Formula & Space group & System & Functional & Remark & Result \\
\hline
first transition state for aqueous cleavage of the In-O bond in InF$_2$(H$_2$O)-OIn(OH)$_2$(H$_2$O), a cluster model of In$_2$O$_3$, by H$_2$O$_2$ with its O-O bond intact & - & 3 further explicit waters, etchant at 1 mol/L, a path on which the metal first binds the new group; at this point: In-O forms & ωB97M-V/SMD//B3LYP-D4 & - & bond order (Wiberg) of the In–O linkage to the departing fragment 0.38; net atomic charge of the indium centre from intrinsic atomic orbitals 1.63 e; net atomic charge of the leaving O from IAO population analysis -0.90 e; WBI(In–O, forming) 0.07 \\
bare monoclinic ZrO2(-111) & - & surface Zr atom (bonded to 6 O, and to O of the adsorbate; 1.4 Å below the adsorbate-free surface's top heavy atom; one of 2 alike) beside reacted EtCOOH (split into C3H5O2 (on Zr) and H (on O)), coverage 0.75 per nm² & PBEsol ΔSCF on r²SCAN+rVV10 geometries & its lab check passed, but had no case like this; its calibration, in a metal, may not carry over; other products may be lower; less sure for a transition metal in a compound & Zr 3d5/2 binding energy (referenced to the vacuum level of the adsorbate-free surface, calibrated to one measured line) 186.39 eV \\
hydroxylated α-cristobalite SiO$_2$(101) (single silanols, 4.9 OH/nm²) & - & band of the O-H stretch of weakly hydrogen-bonded OH bonded to Si (the lower in wavenumber of 2 such; one mode per cell) at the reacting site before the step O-H* + Hf(NEt2)4 → O-Hf(NEt2)3* + HNEt2, supercell cross-section 1.6 nm² & rev-vdW-DF2 & such values missed their lab check in r2SCAN+rVV10 & ν̃_harm 3540 cm⁻¹ \\
bare W(110) surface & - & C atom (bonded to H and 2 C, and to W of the surface; C-C 1.45 to 1.46 Å, C-surface W 2.19 Å; one of 2 alike) of intact adsorbed pyridine, adsorbate coverage of 0.88 per nm² & r²SCAN ΔSCF on r²SCAN+rVV10 geometries & not checked against measurements & core-level C 1s binding-energy shift (relative to C bonded to H and 2 C in gaseous pyridine, the lower in binding energy of 2 such, after adding the adsorbate-free surface's work function) -1.84 eV; initial-state part of the C 1s shift (relative to C bonded to H and 2 C in gaseous pyridine, the lower in binding energy of 2 such, after adding the adsorbate-free surface's work function) 1.04 eV; final-state (screening) part of the C 1s shift (relative to C bonded to H and 2 C in gaseous pyridine, the lower in binding energy of 2 such, after adding the adsorbate-free surface's work function) -2.88 eV \\
Ir(CH2CHCH2)(CO)3 adsorbed on Ir(211) precovered with 7.7 NH per nm² & - & 1.82 nm² cell & rev-vdW-DF2 & this method missed its lab check on clean surfaces; an adsorbed state may be short-lived; it may split as it lands & adsorption energy E$_{ads}$ (negative = bound) -3.08 eV; ΔE$_{ads}$ relative to the clean surface (positive = weaker adsorption) 0.89 eV \\
thermal ALD of TiSi$_2$ on Si/Ti-terminated C54-TiSi$_2$(131) (axes a < b < c) from Ti(C$_6$H$_6$)$_2$, then SiH$_4$, then H$_2$ & - & doses: 10 Pa for 2 s then 100 Pa for 10 s then 100 Pa for 10 s, with 5 s purges & a mean-field microkinetic model on r²SCAN+rVV10//rev-vdW-DF2 (worse than guessing on published processes) & this model missed its lab check; the model has no sink for the precursor's carbon, so any that stays limits growth; no sign that the precursor is stable; saturation is unsure, as dense layers rebuild the surface & highest temperature of the ALD window, scanned from 50 to 400 °C 400 °C \\
amorphous In-Zn oxide (In:Zn = 5:1) & - & O atom (neighbours In at 2.14 Å (which has 6 O), In at 2.16 Å (6 O), In at 2.17 Å (5 O), In at 2.21 Å (5 O); 3.04 Å from the defect) at an O vacancy (charge 0; the missing O was bonded to 3 In; nearest metals In at 2.3 Å, In at 2.3 Å, In at 2.4 Å, In at 2.8 Å and In at 3.2 Å) & r2SCAN & such values missed their lab check; a learned potential made the glass & ¹⁷O quadrupole coupling C_Q (eQV_zz/h) 1.15 MHz; η (EFG) 0.71 \\
Si solute at the Σ5(310)[001] STGB in bcc Ta & - & solute coverage of one atom per 1.04 nm² & r2SCAN & not checked against measurements; the host has moments that may be an artifact; the cut leaves faces that lie above the crystal's plain ones & surface binding energy of the solute relative to a substitutional site in bulk Ta, negative for binding, at the most stable site on either fracture surface -1.91 eV \\
elementary step CH$_3$N(CH)CH$_2$CH(CH$_3$)O* + O* → CH$_3$N(C)CH$_2$CH(CH$_3$)O* + OH* on Ni(111) & - & - & r²SCAN+rVV10//rev-vdW-DF2 & not checked against measurements & energy of reaction with all species adsorbed separately -0.70 eV \\
diffusion of the pair of substitutional W and a vacancy on Si sites in bulk fluorite NiSi2 & - & - & RPBE & not checked against measurements & barrier to migration 2.43 eV \\
hafnium zirconate & Pc & Hf-site Sb, polar o-phase, (001) planes stacked Hf/Zr/Hf/Zr, q = 0, spin state S = 1/2, local symmetry ~C1 & HSE06 & this charge is never the stable one & total hafnium spin population 0.02 electrons; total oxygen spin population 0.61 electrons; total antimony spin population 0.34 electrons; total zirconium spin population 0.03 electrons \\
adsorbed Si(CH$_3$)$_2$(OC(CF$_3$)(CHC(CF$_3$)(O))) on copper (111) & - & - & rev-vdW-DF2 & - & longest intra-adsorbate C-C bond length 1.53 Å; intra-adsorbate C–F bond length 1.36 Å \\
third transition state (TS3) in the aqueous cleavage of the Si-Si bond of Si(SiH$_3$)(OH)$_2$-SiH$_3$, a cluster model of silicon, by HF$_2$⁻ & - & 1 further explicit water, etchant at 1 mol/L, associative path; at this point: 2 H transfers & ωB97M-V/SMD//B3LYP-D4 & - & net atomic charge of the silicon centre from intrinsic atomic orbitals 1.59 e; net atomic charge of the leaving Si from IAO population analysis -0.14 e \\
free-standing (110)-cut membrane of rutile-structured TiO$_2$ (P42/mnm) comprising 6 cationic layers & - & 2×1 cell, bare, doped with 1 N for O and 1 F for O per 38 Å² cell, dopants in the second cation layer & r²SCAN+rVV10 & not checked against measurements; the k-mesh can miss a band edge & ionisation energy I for the face near the dopant sites 7.55 eV; ionization potential on the side away from the dopants 7.55 eV; E$_{EA}$ at the dopant-side face 5.26 eV; electron affinity of the far surface 5.26 eV; calculated E$_g$ (counting any surface states) 2.29 eV \\
reaction Al(CH3)2Cl* → Al(CH3)Cl* + CH3* on Al-terminated RuAl(100) precovered with 2.5 acac per nm² & - & 1.61 nm² cell, acac: acetylacetonate & harmonic transition-state theory on rev-vdW-DF2 & this method missed its lab check on clean surfaces' barriers; the saddle has no imaginary mode on a rigid slab; may be too fast, as any rise to the separated fragments isn't counted & log10(k$_f$/s⁻¹) at 200 °C 0.6; log10(k$_f$/s⁻¹) at 300 °C 2.6; log10(k$_f$/s⁻¹) at 400 °C 3.9 \\
aqueous [Hf(C2H4NO2)(C2H5NO2)(OH)(H2O)3]²⁺ & - & pentagonal bipyramidal, singlet, ligand bound by 1 amine N and 2 carboxyl O, protonated at amine N; ligand, in any protonation state: glycinate & B3LYP-D4/C-PCM with no outer waters & - & O–H bond length for the most positively charged H 0.972 Å; vibrational ZPE 633.6 kJ/mol; hafnium coordination number (CN) 7 \\